DFT results

Crystal; Space group; Method; Electron mean free path at 300 K [nm]
Ca-Pt-Cd compound Ca2Pt2Cd; Immm, No. 71; phonons alone in PBEsol, at 300 K; 14.7
RuBaBH; P4/nmm, No. 129; phonons alone in PBEsol, at 300 K; 3.4
CaSn2; P63mc; phonons alone in PBEsol, at 300 K; 24.1
YAl2Si2 (yttrium aluminum silicide); P-3m1, No. 164; phonons alone in PBEsol, at 300 K; 12.5
Pd2CuZn; Fm-3m; phonons alone in r²SCAN, at 300 K; 60.4
YCo2Si2 (yttrium cobalt silicide); I4/mmm, No. 139; phonons alone in PBEsol, at 300 K; 11.0
L12 YPt3; Pm-3m; phonons alone in PBEsol, at 300 K; 10.9
Tc-Rh compound TcRh2; R-3m, No. 166; phonons alone in PBEsol, at 300 K; 5.7
CsCl-type FeTi; -; phonons alone in PBEsol, at 300 K; 33.4
NiAs-type ScTe; -; phonons alone in PBEsol, at 300 K; 4.1
SrMgPd; P-62m; phonons alone in PBEsol, at 300 K; 18.0
TiTaB4; P6/mmm; phonons alone in PBEsol, at 300 K; 17.7
KBa4Zn2Al3Bi; P-6m2; phonons alone in r²SCAN, at 300 K; 19.3
Pt-Cd-In compound PtCdIn; F-43m, No. 216; phonons alone in PBEsol, at 300 K; 18.9
Sc-Pd-Al compound ScPdAl5; P4/mmm, No. 123; phonons alone in PBEsol, at 300 K; 14.2
Li-Pt-In compound LiPt2In; P4/mmm, No. 123; phonons alone in PBEsol, at 300 K; 23.9
AcTcSi; P4/nmm; phonons alone in r²SCAN, at 300 K; 3.3
La2ZnGaI (lanthanum zinc gallium iodide); P-6m2, No. 187; phonons alone in PBEsol, at 300 K; 2.7
Li-Ga compound Li3Ga2; R-3m, No. 166; phonons alone in r²SCAN, at 300 K; 12.8
ThSi (thorium silicide); Fm-3m, No. 225; phonons alone in r²SCAN, at 300 K; 24.7
Ni3Sb (nickel antimonide); P63/mmc, No. 194; phonons alone in PBEsol, at 300 K; 6.4
ordered Ba0.5Sr0.5Pt; Pmma, No. 51; phonons alone in PBEsol, at 300 K; 14.9
1T-Ta2CS2; -; phonons alone in PBEsol, at 300 K; 4.9
Mg-Pd-Ag compound Mg2PdAg; Fm-3m, No. 225; phonons alone in PBEsol, at 300 K; 22.1
Li-Mg-Au compound Li2MgAu; F-43m, No. 216; phonons alone in r²SCAN, at 300 K; 9.0
CaPtGe (calcium platinum germanide); I41md, No. 109; phonons alone in PBEsol, at 300 K; 3.6
Zr2BTe; P63/mmc; phonons alone in PBEsol, at 300 K; 4.9
CuSe (copper selenide); P63mc, No. 186; phonons alone in PBEsol, at 300 K; 4.6
tetragonal YSi2; -; phonons alone in PBEsol, at 300 K; 5.1
CrB-type YGe; -; phonons alone in r²SCAN, at 300 K; 7.5
Hf2BTe MAX phase; -; phonons alone in PBEsol, at 300 K; 6.0
Lu-Zr-Tc-Zn compound LuZrTcZn; P4mm, No. 99; phonons alone in PBEsol, at 300 K; 5.3